Formula  Functional  Remark  Mixing energy relative to C and Ge in the Fd3̄m structure [meV atom⁻¹]
zinc-blende GeC  DFT (PBEsol)  doubtful: it includes the strain energy of another functional's geometry  466.8